Computed values

An iron-for-tungsten substitution (FeW) in ordered W₀.₅Mo₀.₅STe (P3m1) (1 in 4) was studied in vdW-DF-cx (remark: doubtful: it includes the strain energy of another functional's geometry), where its ΔE_sub equals 1.40 eV.
The (001) surface of TaNi3 (Pmmn) (9.0 Å film) was studied in DFT (PBEsol), where its surface energy equals 2.88 J/m².
Within LAK, the (010) Ga₂AlAs₂Sb surface (Imm2) (8.3 Å film) is found to have a valence band maximum below the vacuum level of 4.98 eV.
Within DFT (PBE), the (010) Mg₃Zn₃SSe₅ surface (Cm) (12.3 Å film) is found to have a surface energy of 0.35 J/m².
Within DFT (r2SCAN), an antimony-for-lead substitution (SbPb) in HPbOCl (Pnma) (1 in 8) is found to have a total magnetic moment per cell of 1 μ_B and a highest spin magnetic moment among all atomic sites of 0.355 μ_B.
the (112̄0) PdAu surface (R3̄m) (8.6 Å film) was studied in DFT (PBE), where its surface energy equals 1.31 J/m².
Within DFT-LDA, the (101̄0) Hf₂TiC₃ surface (P3̄m1) (8.3 Å film) is found to have an E_vac − E_F of 3.96 eV.
Within MACE-MPA-0 (machine-learned potential), a neutral oxygen vacancy (VO) (next to 1 Ga) in ordered In₀.₅Ga₀.₅AlO₃ (Cm) (30-atom cell, from the pure elements) is found to have a formation energy E_f of 4.20 eV.
Within DFT (PBE), a neutral Cu-on-Ag antisite (next to 12 Ag) in Ag3Cu2In (P-6m2) (24-atom cell) is found to have a DOS within ~0.4 eV of E_F of 0.294 states/eV per atom.
Neutral antisite cadmium on the iron sublattice (CdFe) in CdFeO₂ (R3̄m) (28-atom cell) was studied in DFT (PBEsol), where its DOS within ~0.4 eV of E_F equals 0.338 states/eV per atom, its spin polarization ratio near the Fermi energy equals -77.74 %, its total magnetic moment per cell equals 24.95 μ_B and its highest spin magnetic moment among all atomic sites equals 3.705 μ_B.
Within PET-OMAD-S (machine-learned potential), Ga substituting for Ge in WMoGeSi3 (P4mm) (1 in 4) is found to have a ΔE_sub of -0.07 eV.
Within PBE+D3(BJ), TaMoS₂Te₂ (P6̄m2) is found to have a DOS within ~0.4 eV of E_F of 0.522 states/eV per atom.